First-principles data

| Compound | Symmetry | System | Theory | Remark | Result |
|---|---|---|---|---|---|
| BaIr2Cu intermetallic | R3m, No. 160 | biaxially strained by -2.4% in the (0001) plane | PET-OMat-S (machine-learned potential) | - | energy relative to the unstrained structure 27.92 meV atom⁻¹; mean biaxial stress (tension positive) -8.293 GPa |
| Cs3S2Se2Ta | Fmm2, No. 42 | biaxially strained by +1% in the (001) plane | DFT (PBEsol) | - | energy relative to the unstrained structure 0.857 meV atom⁻¹; mean biaxial stress (tension positive) 0.358 GPa |
| Mg2ZnO3 | I4/mmm | -0.8% uniaxial strain along [001] | TM | - | energy relative to the unstrained structure 0.528 meV atom⁻¹; σ (uniaxial, tension positive) -2.083 GPa |
| 2H-SnS2 | P-3m1 | +1.6% biaxial strain in the (10-10) plane, other dimensions held | BEEF-vdW | - | energy relative to the unstrained structure 2.487 meV atom⁻¹; mean biaxial stress (tension positive) 0.995 GPa |
| AuLaSSrTe2 | Cmcm, No. 63 | biaxially strained by -0.8% in the (001) plane | r²SCAN+rVV10 | - | energy relative to the unstrained structure 1.126 meV atom⁻¹; mean biaxial stress (tension positive) -0.795 GPa |
| LiScPtSi | F-43m | +2% biaxial strain in the (001) plane, other dimensions held | SevenNet-l3i5 (machine-learned potential) | - | energy relative to the unstrained structure 7.831 meV atom⁻¹; mean biaxial stress (tension positive) 3.936 GPa |
| InGaZnO4 | R3m | -3% biaxial strain in the (0001) plane, other dimensions held | vdW-DF3-opt2 | - | energy relative to the unstrained structure 29.82 meV atom⁻¹; mean biaxial stress (tension positive) -13.42 GPa |
| O2Ti-B | - | [001] axis strained uniaxially by +1.5% | r2SCAN meta-GGA | - | energy relative to the unstrained structure 1.691 meV atom⁻¹; σ (uniaxial, tension positive) 3.018 GPa |
| barium palladium oxide BaPdO3 | P6_3mc, No. 186 | +2.4% [11-20] uniaxial strain, lateral dimensions fixed | BLYP | - | energy relative to the unstrained structure 2.754 meV atom⁻¹; σ (uniaxial, tension positive) 2.170 GPa |
| calcium mercury chloride CaHgCl2 | R-3m, No. 166 | +2.25% [0001]/[11-20] shear strain | PET-OMat-S (machine-learned potential) | doubtful: it relaxed to a cell whose proportions differ from the given one's by over 8% | energy relative to the unstrained structure 0.007 meV atom⁻¹; σ_shear 0.001 GPa |
| C2InKO6 | R-3, No. 148 | ε_biax = +1.6% in the (0001) plane, all other strains zero | TM | - | energy relative to the unstrained structure 2.679 meV atom⁻¹; mean biaxial stress (tension positive) 2.585 GPa |
| Ga2In3P4Sb | R3m, No. 160 | biaxially strained by +0.8% in the (0001) plane | GFN1-xTB (tight binding) | - | energy relative to the unstrained structure 1.061 meV atom⁻¹; mean biaxial stress (tension positive) 0.836 GPa |
| HfZrO | P3m1 | +2.4% shear strain between [0001] and [1-100] | MACE-MPA-0 (machine-learned potential) | - | energy relative to the unstrained structure 2.146 meV atom⁻¹; σ_shear 1.794 GPa |
| Mg5S3SeTe | Imm2 | +6.75% shear strain between [100] and [010] | DFT-LDA | - | energy relative to the unstrained structure 4.004 meV atom⁻¹; σ_shear 0.766 GPa |
| indium vanadium oxide InVO4 | Cmcm, No. 63 | ε_biax = +1.5% in the (100) plane, all other strains zero | DFT (PBEsol) | - | energy relative to the unstrained structure 2.961 meV atom⁻¹; mean biaxial stress (tension positive) 2.274 GPa |
| HgInPTe | R3m, No. 160 | ε_biax = +3% in the (10-10) plane, all other strains zero | HSE06 hybrid DFT | - | energy relative to the unstrained structure 19.87 meV atom⁻¹; mean biaxial stress (tension positive) 3.310 GPa |
| Ge2SiSn | Pmm2, No. 25 | [100] axis strained uniaxially by -2.4% | DFT (PBEsol) | - | energy relative to the unstrained structure 4.870 meV atom⁻¹; σ (uniaxial, tension positive) -2.686 GPa |
| Al3AsNP | P3m1, No. 156 | ε_biax = +1% in the (11-20) plane, all other strains zero | DFT (PBEsol) | - | energy relative to the unstrained structure 2.369 meV atom⁻¹; mean biaxial stress (tension positive) 2.191 GPa |
| Cr3Si-type PtV3 | - | biaxially strained by +2.4% in the (001) plane | CHGNet 0.3.0 (machine-learned potential) | - | energy relative to the unstrained structure 9.986 meV atom⁻¹; mean biaxial stress (tension positive) 4.182 GPa |
| zinc-blende GaN | F-43m | +2.25% uniaxial strain along [111] | Stillinger-Weber (force field) | - | energy relative to the unstrained structure 5.564 meV atom⁻¹; σ (uniaxial, tension positive) 6.954 GPa |
| MgSc2GeO6 | P-3m1 | +1.6% biaxial strain in the (0001) plane | rigid-ion Morse (force field) | - | energy relative to the unstrained structure 3.885 meV atom⁻¹; mean biaxial stress (tension positive) 2.801 GPa |
| D019 WCo3 | P63/mmc | -1% biaxial strain in the (0001) plane | HSE06 hybrid DFT | doubtful | energy relative to the unstrained structure 4.673 meV atom⁻¹; mean biaxial stress (tension positive) -6.731 GPa |
| rhombohedral BaO3Ti | - | biaxially strained by +1.6% in the (11-20) plane | DFT-LDA | - | energy relative to the unstrained structure 5.615 meV atom⁻¹; mean biaxial stress (tension positive) 4.501 GPa |
| magnesium copper hafnium telluride MgCu2HfTe4 | I-42m, No. 121 | biaxially strained by -2% in the (001) plane | r2SCAN meta-GGA | - | energy relative to the unstrained structure 3.962 meV atom⁻¹; mean biaxial stress (tension positive) -1.075 GPa |